Computed values

With DFT (r2SCAN), we obtain for a hydroxyl's O at interstitial H (charge +1) in amorphous In-Ga-Zn oxide (In:Ga:Zn = 1:3:2) (remark: such values missed their lab check; a learned potential made the glass; some sites include a lasting rearrangement of the glass) a site-averaged magnitude of C_Q for ¹⁷O coordinated to 1 Ga and 2 Zn (3 sites) of 4.15 MHz, a site-averaged magnitude of C_Q for ¹⁷O coordinated to 1 In and 1 Ga (6 sites) of 6.31 MHz, a mean magnitude of the nuclear quadrupole coupling constant C_Q of ¹⁷O over the 4 sites bonded to 1 In, 1 Ga and 1 Zn of 5.80 MHz, a site-averaged magnitude of C_Q for ¹⁷O coordinated to 1 In and 1 Zn (3 sites) of 5.84 MHz and a site-averaged magnitude of C_Q for ¹⁷O coordinated to 1 In and 2 Zn (5 sites) of 5.22 MHz.

With r²SCAN+rVV10, we obtain for the reaction Si-H + CH3OH → Si-OCH3 + H2 of one molecule with one Si-H bond in hydrogenated amorphous silicon (a-Si:H) containing 10% hydrogen (H₁₂Si₁₀₈ supercell) (avg. over 3 typical bond sites) (remark: barely checked against measurements; a learned potential made the glass; probably about 0.2 eV too low, to judge by coupled cluster on molecules) an energy barrier relative to the most stable pre-reaction complex at the bond of 2.36 eV.

With TASK on r²SCAN geometries, we obtain for heavily Bi-doped Si₃Ge (P-4m2) with 0.521% substitution on the Si sublattice (1.9×10²⁰ cm⁻³) (ordered alloy, charge-neutral dopants repeated periodically, Si_2Ge_2-coordinated site, cell at the pristine-host r2SCAN lattice, site symmetry mm2 (C2v), spin-orbit omitted) (remark: the same calculation in HSE06 missed its lab check; another form is close in energy, and other methods may prefer it; the sampled k-points may miss some valleys) a Fermi energy measured from the top of the valence band of 0.990 eV, an electron optical mass of 0.475 m₀ and an unscreened plasma energy ħω_p of 0.740 eV.

With harmonic transition-state theory on r²SCAN+rVV10//rev-vdW-DF2, we obtain for adsorbed CH₂NH₂ → adsorbed CH₂NH + adsorbed H on θ-CuAl₂(101) with Al/Cu termination (remark: the same calculation in rev-vdW-DF2 missed its lab check on barriers) a decadic logarithm of the forward rate coefficient in s⁻¹ at 200 °C of 2.7, a decadic logarithm of the forward rate coefficient in s⁻¹ at 300 °C of 4.6, a decadic logarithm of the forward rate coefficient in s⁻¹ at 400 °C of 5.9 and a common logarithm of the rate constant of the back reaction in s⁻¹ per site, at 300 °C and unit coverages of 2.4.

Calculations on the etch step (*O)2SiF2 + HF(g) + NH3(g) → (*O)SiF3 + *OH + NH3(g) (HF breaking the Si-O back bond, with NH3 as the proton's relay; once the site has reacted with 1 HF) on NH₂-terminated α-cristobalite SiO₂(101) at 4.9 NH₂ nm⁻² (cell area 1.63 nm²) with r²SCAN+rVV10 (remark: the saddle covers only part of the step; the surface is metastable, as it has a lower form) yield a ZPE(TS) − ZPE(adsorbed reactant) of 0.00 eV and a change in zero-point energy from the separated reactants to the transition state of 0.16 eV.

Calculations on H interstitial in amorphous In-Ga-Zn-O (In:Ga:Zn = 1:3:6) (mean for 7 sites with 1 gallium and 1 zinc next to the hydroxyl oxygen) with hybrid DFT (HSE06) (remark: a learned potential made the glass; not checked against measurements) yield a lowest one-hop O–O proton transfer barrier, q = +1 of 0.84 eV.

With r²SCAN+rVV10, we obtain for a neutral Mg atom on In's site in clean InP (110) facet (1.47 nm² supercell) (remark: this method missed its lab check) a surface segregation energy from the 6th atomic layer, negative if favorable of -0.13 eV, an E_seg(6→2), negative = favourable of 0.02 eV, a segregation energy from the 6th to the 3rd atomic layer, negative if favorable of -0.02 eV and an energy change on moving the atom from the sixth to the fourth layer of -0.02 eV.

With r²SCAN+rVV10//rev-vdW-DF2, we obtain for the reaction Ir(CH2CHCHCH2)(Cp)* + O* → Ir(cyclo[CCHCHCHCH])(CH2CHCHCH2)* + OH* on Ir(111) precovered with 7.4 O per nm² (supercell area of 1.61 nm²) (remark: the same calculation in rev-vdW-DF2 missed its lab check on clean surfaces' barriers; the clean surface's cell may differ in width) a change in apparent activation energy relative to the clean surface, both measured from the gas phase of 0.55 eV.

With r²SCAN + one-dimensional multiphonon theory with HSE06 coupling, we obtain for an Au_{Ti} center in rutile (TiO₂) (spin magnetic moments of 1 and 0 μB in charge states -2 and -3, respectively, metastable in charge state -2) (remark: the carrier changes its orbital on the way; depends on the cell's size; a lower state was found; such values missed their lab check badly, and real capture can be far faster) a direct NMP electron capture cross section, 300 K, charge state -2 of 1.4e-15 cm².

Calculations on a 3-atom Sb cluster on TiN(111) terminated by a complete NH layer at the positions of the next N layer (adsorbed without reacting with the surface) with RPBE (remark: the same calculation in r2SCAN+rVV10 missed its lab check; a lower flat form between the capping groups may have been missed; another search's cluster is lower in this method; an idealized termination) yield an energy of the heaped or upright form relative to the flat-lying form of 0.41 eV.

Calculations on a Nᵢ-Vac_{Si} pair in NiSi₂ (Fm3̄m) (in a hole beside the vacant site) with DFT (PBEsol) (remark: not checked against measurements; the real crystal may never be dilute in its defects) yield a formation energy relative to that of off-center N on Si's site of -0.21 eV, a relative formation energy of N (most stable site = 0) under extreme Ni-rich conditions, at which a native defect forms at no energy cost of 0.27 eV, a relative formation energy of N (most stable site = 0) under extreme Si-rich conditions, at which a native defect forms at no energy cost of 2.13 eV and a relative formation energy of N (most stable site = 0) at chemical potentials midway between the two limits of 1.06 eV.

With HSE06 on r²SCAN geometries, we obtain for a Zn atom (bonded to 4 O; 3.37 Å from the defect) at an O vacancy with one H 2.6 Å away (charge -1; as H on metal; the missing O was bonded to 2 In and 2 Zn; the metals nearest to the vacant site are In at 1.6 Å, In at 1.9 Å, Zn at 2.6 Å, Zn at 2.7 Å and Zn at 2.9 Å) in amorphous oxide with a metal composition of In:Ga:Zn = 5:1:6 (remark: such values missed their lab check; a learned potential made the glass; it may ionize in a larger cell; metals trap two of the electrons, and in HSE06 such forms are almost never as stable as charge +1) a QCC C_Q for Zn-67 of 19.1 MHz.

Calculations on the dissociation of Mo(NH₃)(CO)₅* into Mo(CO)₅* and NH₃* on Mo/N-terminated β-Mo₂N(001) with harmonic transition-state theory on rev-vdW-DF2 (remark: this method missed its lab check on barriers; only an estimate, as no saddle converged; further bonds break past the saddle) yield a decadic logarithm of the forward rate coefficient in s⁻¹ at 200 °C of 3.0, a decadic logarithm of the forward rate coefficient in s⁻¹ at 300 °C of 4.9 and a decadic logarithm of the forward rate coefficient in s⁻¹ at 400 °C of 6.2.

With harmonic transition-state theory on rev-vdW-DF2, we obtain for cyclo[CH(SiCl₃)CHCHCHCH]* → (Cp)* + SiCl₃* on the Sc/Si-terminated ScSi(010) surface (axes c < a < b) (remark: this method missed its lab check on barriers; no saddle was found on the path) a decadic logarithm of the forward rate coefficient in s⁻¹ at 200 °C of 13.0, a decadic logarithm of the forward rate coefficient in s⁻¹ at 300 °C of 13.1, a decadic logarithm of the forward rate coefficient in s⁻¹ at 400 °C of 13.1, a common logarithm of the rate constant of the back reaction in s⁻¹ per site, at 300 °C and unit coverages of -7.5 and a log10 of the reaction probability per gas-surface collision at 300 °C of 0.0.

With DD-PBE0 on HSE06 geometries, we obtain for a F_{O}-Si_{Hf} pair in ferroelectric orthorhombic HfO₂ (charge 0, spin 1/2, on the O site with 3 Hf at a mean 2.10 Å, about C1 symmetry, nucleus: Si with 3 O at 1.69 to 1.72 Å, part of the defect and with the most spin) (remark: this charge is never the stable one; the electron may be partly the host's own) an atomic spin population (Voronoi partitioning) of 0.595 electrons.

Calculations on N_O point defect close to the interface of amorphous Al₂O₃ on amorphous InGa₃Zn₂O₈ (layer: amorphous Al₂O₃, distance from interface 1: 0.7 Å, bonded atoms: 3 Al) with hybrid DFT (HSE06) (remark: one site in one model; includes a wider rearrangement of the stack; not converged with the cell's size; an unsure charge correction; this method missed its lab check; includes rebonding) yield an offset ΔQ of the potential energy minima in the configuration coordinate diagram, +4/+1 of 27.6 amu^½ Å.